Computed values

Formula & Case & Functional & ΔE$_{mix}$ vs. isostructural 2D ZrSe$_{2}$ and 2D ZrTe$_{2}$ [meV/atom] \\
\hline
Zr2TeSe3 & sheet & PBEsol & 0.403 \\
Zr$_{2}$Te$_{3}$Se & nanosheet & MACE-MPA-0 (machine-learned potential) & -2.978 \\